Computed values

We ran ωB97M-V//ωB97X-D3(BJ) on gaseous MnOCl2⁻ (anion of: dichlorooxomanganese) (remark: spin-contaminated) and found that its GS spin multiplicity is 5.
When gaseous PdI2⁺ (rearranged, cation of: palladium diiodide) is calculated with ωB97M-V//ωB97X-D3(BJ), the GS spin multiplicity is 2.
We ran ωB97M-V//ωB97X-D3(BJ) on gaseous Mo(dmae)2⁺ (cation of: bis(2-dimethylaminoethoxo)molybdenum) and found that its GS spin multiplicity is 4.
We ran ωB97M-V//ωB97X-D3(BJ) on gaseous Mo(cod) (name: (1,5-cyclooctadiene)molybdenum) and found that its GS spin multiplicity is 3.
We ran ωB97M-V//PBE0-D3(BJ) on gaseous SnH3 and found that its multiplicity of the most stable spin state is 2.
When gaseous RuBr(CO)4 (name: bromotetracarbonylruthenium) is calculated with ωB97M-V//ωB97X-D3(BJ), the GS spin multiplicity is 2.
We ran ωB97M-V//ωB97X-D3(BJ) on gaseous MnF⁺ (cation of: manganese monofluoride) and found that its GS spin multiplicity is 6.
We ran ωB97M-V//PBE0-D3(BJ) on gaseous TeCl (remark: spin-orbit coupling is treated only roughly) and found that its multiplicity of the most stable spin state is 2.
When gaseous B(OEt) (name: ethoxoboron) is calculated with ωB97M-V//ωB97X-D3(BJ), the GS spin multiplicity is 1.
When gaseous CHF2O⁻ (anion of: difluoromethoxy radical) is calculated with ωB97M-V//ωB97X-D3(BJ), the GS spin multiplicity is 1.
We ran ωB97M-V//PBE0-D3(BJ) on gaseous Ru(hfac)3 (hfac: hexafluoroacetylacetonato) and found that its multiplicity of the most stable spin state is 2.
When gaseous Ir(O2CH)3⁻ (anion of: tris(formato)iridium) is calculated with ωB97M-V//ωB97X-D3(BJ), the GS spin multiplicity is 2.
We ran ωB97M-V//PBE0-D3(BJ) on gaseous Ag(OMe) and found that its multiplicity of the most stable spin state is 1.
When gaseous Ru(NH2)⁺ (cation of: amidoruthenium) is calculated with ωB97M-V//ωB97X-D3(BJ), the GS spin multiplicity is 5.
We ran ωB97M-V//ωB97X-D3(BJ) on gaseous Al(NMe3) (name: (trimethylamine)aluminium) and found that its GS spin multiplicity is 2.
When gaseous FeI(CO)4⁻ (anion of: tetracarbonyliodoiron) is calculated with ωB97M-V//ωB97X-D3(BJ), the GS spin multiplicity is 1.
We ran ωB97M-V//ωB97X-D3(BJ) on gaseous AlH(OH2) (name: aquahydridoaluminium) (remark: a structure keeps a stray imaginary mode) and found that its GS spin multiplicity is 1.
We ran ωB97M-V//PBE0-D3(BJ) on gaseous Ir(iPr-amd)(C2H4)2 (iPr-amd: N,N'-diisopropylacetamidinato) and found that its multiplicity of the most stable spin state is 1.
We ran ωB97M-V//PBE0-D3(BJ) on gaseous Sn(OH)2 and found that its multiplicity of the most stable spin state is 1.
We ran ωB97M-V//PBE0-D3(BJ) on gaseous Ir(C5Me5)(chd) (chd: 1,3-cyclohexadiene) and found that its multiplicity of the most stable spin state is 1.
When gaseous Mo(cod)(CO)4 (cod: 1,5-cyclooctadiene) is calculated with ωB97M-V//PBE0-D3(BJ), the multiplicity of the most stable spin state is 1.
We ran ωB97M-V//ωB97X-D3(BJ) on gaseous Al(OH)2⁻ (anion of: dihydroxoaluminium) and found that its GS spin multiplicity is 1.
When gaseous OsOF⁺ (cation of: fluorooxoosmium) is calculated with ωB97M-V//ωB97X-D3(BJ) (remark: a ground state's spin is unsure; spin-contaminated), the GS spin multiplicity is 1.
We ran ωB97M-V//ωB97X-D3(BJ) on gaseous RuBr(CO)2 (name: bromodicarbonylruthenium) and found that its GS spin multiplicity is 2.